First-principles data

At the r2SCAN meta-GGA level, Zr2Os3Sb2 (R3m) shows a modulus of rigidity of 92 GPa and an elastic modulus of 238 GPa.